With DFT-PBEsol, we obtain for NbV3Ni2 [Fmm2] a cell volume per atom of 13 Å³ per atom.

Calculations on In3GaAs3P [R3m] with DFT-HSE06 (remark: doubtful: it includes the strain energy of another functional's geometry) yield a formation enthalpy of -0.3 eV/atom.

Calculations on AgCuCdSiSe4 [I-4] with DFT-HSE06 yield a formation enthalpy of -0.5 eV/atom.

With DD-RSH-CAM, we obtain for La4Sc2O9 [P-3m1] a calculated VBM–CBM gap of 5.9 eV.